Computed values

## Al3Y (P63/mmc), randomly placed Y vacancies, 6.2 per 100 lattice sites, or 25% of the Y sites
DFT (PBEsol) results
remark: a cell changed shape, which a film might not allow
root-mean-square displacement of the atoms from their lattice sites: 0.22 Å
largest principal strain against the perfect crystal at equal volume (in any cell, uncertain by up to 2 points): 3.6 %

## nickel monosilicide (NiSi) (Pnma), randomly distributed substitutional Ti on Ni sites, 6.2 defects per 100 lattice sites, i.e. 12% of the Ni sublattice
DFT (PBEsol) results
remark: a cell changed shape, which a film might not allow
root-mean-square displacement of the atoms from their lattice sites: 0.18 Å
largest principal strain against the perfect crystal at equal volume (in any cell, uncertain by up to 2 points): 4.4 %

## Cu2Al3 (P-3m1), anti-site disordering, long-range order parameter S = 0.75, with 1 fully ordered and 0 fully disordered
DFT (PBEsol) results
remark: a cell changed shape, which a film might not allow
root-mean-square displacement of the atoms from their lattice sites: 0.31 Å
largest principal strain against the perfect crystal at equal volume (in any cell, uncertain by up to 2 points): 5.2 %

## nickel monoaluminide (NiAl) (Pm-3m), randomly distributed substitutional Mg on Al sites, 6.1 defects per 100 lattice sites, i.e. 12% of the Al sublattice
DFT (PBEsol) results
root-mean-square displacement of the atoms from their lattice sites: 0.05 Å
largest principal strain against the perfect crystal at equal volume (in any cell, uncertain by up to 2 points): 0.3 %